First-principles data

Hf$_{2}$FeRh$_{2}$Sn$_{2}$ in P$\bar{4}$m2, double counting: fixed, bands: r2scan, kelvin: 600 by r²SCAN+DMFT at 600 K with a fixed double counting → magnetic ions' share of the states at the poorer edge of the gap by DMFT, taken as 0 if there is no gap or a wide band sets it 0.00 %
La8Fe4Ti4GeAsP2N12 in Pmm2, double counting: fixed, bands: pbesol, kelvin: 600 by PBEsol+DMFT at 600 K with a fixed double counting → magnetic ions' share of the states at the poorer edge of the gap by DMFT, taken as 0 if there is no gap or a wide band sets it 0.00 %
YSc$_{3}$Fe$_{6}$Si$_{2}$ in P3m1, u: 6.2, j: 0.6, double counting: fixed, bands: pbesol, kelvin: 600 by PBEsol+DMFT at 600 K with U = 6.2 eV, J = 0.6 eV and a fixed double counting → magnetic ions' share of the states at the poorer edge of the gap by DMFT, taken as 0 if there is no gap or a wide band sets it 0.00 %
Ti$_{5}$Fe$_{2}$GeC$_{5}$ in P4/mmm, double counting: fixed, bands: r2scan, kelvin: 600 by r²SCAN+DMFT at 600 K with a fixed double counting → magnetic ions' share of the states at the poorer edge of the gap by DMFT, taken as 0 if there is no gap or a wide band sets it 0.00 %
Mo$_{2}$Ga$_{2}$C in P6$_{3}$/mmc by r²SCAN+DMFT at 600 K with a fixed double counting → magnetic ions' share of the states at the poorer edge of the gap by DMFT, taken as 0 if there is no gap or a wide band sets it 0.00 %
Pr$_{4}$Mn$_{8}$GeSi$_{3}$C$_{4}$ in Pm by r²SCAN+DMFT at 600 K with a fixed double counting (remark: 4f levels left out) → magnetic ions' share of the states at the poorer edge of the gap by DMFT, taken as 0 if there is no gap or a wide band sets it 0.00 %
MoMn$_{3}$C in Pm$\bar{3}$m, double counting: fixed, bands: r2scan, kelvin: 600 by r²SCAN+DMFT at 600 K with a fixed double counting → magnetic ions' share of the states at the poorer edge of the gap by DMFT, taken as 0 if there is no gap or a wide band sets it 0.00 %
CoPdGe in P4/nmm by PBEsol+DMFT at 600 K with a fixed double counting → magnetic ions' share of the states at the poorer edge of the gap by DMFT, taken as 0 if there is no gap or a wide band sets it 0.00 %